DFT results

Au2ZnGa8 (space group C2/m) was studied in DFT (r2SCAN), where its Au 5d electron count per atom (filled states) equals 9.6, its barycentre of the filled part of the Au 5d band referenced to the Fermi energy equals -5.29 eV, its Zn 3d electron count per atom (filled states) equals 9.9, its barycentre of the filled part of the Zn 3d band referenced to the Fermi energy equals -7.96 eV, its Ga 4s electron count per atom (filled states) equals 1.2 and its barycentre of the filled part of the Ga 4s band referenced to the Fermi energy equals -6.00 eV.
CaNiZnGe2 (space group I-4m2) was studied in DFT (r2SCAN), where its distance between the nearest nickel and germanium atoms equals 2.44 angstrom, its distance between the nearest zinc and germanium atoms equals 2.44 angstrom and its distance between the nearest calcium and germanium atoms equals 3.15 angstrom.